According to one-shot HSE06 on r²SCAN+rVV10 orbitals and geometries, a freestanding ZrO₂ membrane with (001) faces and 6 cation layers, derived from the polar oIII polymorph (Pca2_1) (c as the polar axis, each termination takes up 1 HCl per cell of area 27 Å², terminations named for their as-cleaved polarity) (remark: not checked against measurements; the film left that phase as it relaxed, and what it became depends on the search; sensitive to the arrangement of H; the k-mesh can miss a band edge) has an EA (positive polar face) of 3.72 eV.